- amorphous multicomponent oxide with In, Ga and Zn cations in a mole ratio of 1:4:1, O atom (of a hydroxyl; neighbours Ga at 2.08 Å (which has 5 O), In at 2.18 Å (5 O), In at 2.38 Å (6 O); H at 0.989 Å; 0.99 Å from the defect) at interstitial H (charge +1; as a hydroxyl; nearest metals Ga at 2.4 Å, Zn at 2.5 Å, In at 2.6 Å, In at 2.8 Å and Zn at 3.4 Å): DFT (r2SCAN) (remark: such values missed their lab check; a learned potential made the glass) oxygen-17 quadrupolar coupling C_Q -5.22 MHz, quadrupole asymmetry parameter η 0.42
- amorphous In-Ga-Zn oxide (In:Ga:Zn = 2:1:2), O atom (bonded to 3 In and 1 Ga at 1.87 to 2.35 Å), defect-free, quenched sample 6: LAK on r2SCAN geometries (remark: such values missed their lab check; a learned potential made the glass) oxygen-17 quadrupolar coupling C_Q -4.26 MHz
- amorphous Ga-Zn-O with Ga:Zn = 2:1, O atom (bonded to 2 Ga and 1 Zn; 2.98 Å from the defect) at an O vacancy holding one H (charge +1; as H on metal; the missing O was bonded to 3 Ga; nearest metals Ga at 1.6 Å, Ga at 2.2 Å, Ga at 2.7 Å, Zn at 3.2 Å and Ga at 3.5 Å): LAK on r2SCAN geometries (remark: such values missed their lab check; a learned potential made the glass) oxygen-17 quadrupolar coupling C_Q 4.74 MHz
- amorphous In-Zn oxide (In:Zn = 2:1), O atom (bonded to 4 In at 2.10 to 2.26 Å), defect-free, quenched sample 6: r2SCAN with semicore states (remark: such values missed their lab check; a learned potential made the glass) oxygen-17 quadrupolar coupling C_Q 3.83 MHz